{"compound": "CuFe2O6Sr3", "space_group": "P4/mmm", "method": "PET-OMat-S (machine-learned potential)", "remark": "without LO-TO splitting", "top zone-centre optical mode [cm^-1]": 507}